Zr₆CoAl₂ intermetallic (P6̄2m) by DFT-PBEsol -> net moment 0.00 μB/atom
NiRhP (P4/nmm) by DFT (r2SCAN) -> net moment 0.00 μB/atom
MgCdZn₂Te₄ (magnesium cadmium zinc telluride) (I4̄2m) by DFT (r2SCAN) -> net moment 0.00 μB/atom
Fe₄AlSi₃ (iron aluminum silicide) (R3) by DFT (r2SCAN) -> net moment 0.68 μB/atom
GdCr2Ge2C (P4/mmm) by DFT (r2SCAN) -> net moment 0.00 μB/atom
chalcopyrite TlCuSe₂ by DFT (r2SCAN) -> net moment 0.00 μB/atom
RbNiAs (rubidium nickel arsenide) (P4/nmm) by DFT (r2SCAN) -> net moment 0.00 μB/atom
Ho₄InS₂ (holmium indium sulfide) (Cmcm) by r2SCAN+rVV10 (remark: 4f moments left out) -> net moment 0.00 μB/atom
Mg₆Ni₁₆As₇ (magnesium nickel arsenide) (Fm3̄m) by DFT (r2SCAN) -> net moment 0.00 μB/atom
Mn₃PaO₆ (manganese protactinium oxide) (P1) by DFT (r2SCAN) (remark: the magnetic order is undecided) -> net moment 0.60 μB/atom
Mg6Ni (P-1) by DFT (r2SCAN) -> net moment 0.00 μB/atom
MgCoF6 (C2/m) by r2SCAN+U -> net moment 0.00 μB/atom
LaZrTa3O11 (C2221) by DFT (r2SCAN) -> net moment 0.00 μB/atom
rhombohedral Al₄C₃ by r2SCANh -> net moment 0.00 μB/atom
Gd₂HgO₄ (gadolinium mercury oxide) (P3̄m1) by hybrid DFT (HSE06) -> net moment 0.00 μB/atom
TiRe2 (I4/mmm) by DFT (r2SCAN) -> net moment 0.00 μB/atom
La₂Ge₂Si (Cmcm) by DFT (r2SCAN) -> net moment 0.00 μB/atom
double perovskite Ba₂NiMoO₆ by hybrid DFT (HSE06) -> net moment 0.00 μB/atom
CsCdBr3 (P63/mmc) by r2SCAN+U -> net moment 0.00 μB/atom
MgMnF₅ (magnesium manganese fluoride) (P1̄) by r2SCAN+U -> net moment 0.00 μB/atom
YFe (R-3m) by DFT (r2SCAN) -> net moment 0.83 μB/atom
P₂S₃ (C2/m) by r2SCAN+rVV10 -> net moment 0.00 μB/atom
Ni₂VGa intermetallic (Fm3̄m) by DFT (r2SCAN) -> net moment 0.00 μB/atom
Au₂RhIn intermetallic (P4/mmm) by DFT (r2SCAN) -> net moment 0.00 μB/atom
BaAgAs (P63/mmc) by DFT (r2SCAN) -> net moment 0.00 μB/atom
double perovskite Ba₂CuOsO₆ by DFT (r2SCAN) (remark: the magnetic order is undecided) -> net moment 0.10 μB/atom
RbBa₂I₅ (rubidium barium iodide) (P2₁/c) by DFT (r2SCAN) -> net moment 0.00 μB/atom
Cd₂ZnSe₃ (cadmium zinc selenide) (Imm2) by DFT (r2SCAN) -> net moment 0.00 μB/atom
MgB3O3(OH)5·5H2O (P-1) by r2SCAN+rVV10 -> net moment 0.00 μB/atom
AgRhS₂ (silver rhodium sulfide) (P2₁/m) by DFT (r2SCAN) -> net moment 0.00 μB/atom
elpasolite Rb₂NaYF₆ (Fm3̄m) by DFT (r2SCAN) -> net moment 0.00 μB/atom
InAl2P3 (Imm2) by DFT (r2SCAN) -> net moment 0.00 μB/atom